First-principles data

Ta3AuZn2 (P4/mmm); r2SCAN; mean atomic volume: 16.2 Å³ per atom
monoclinic Br4 Cl2 In1 Rb1 Sn1 (No. 5); HSE06; calculated bandgap energy: 3.16 eV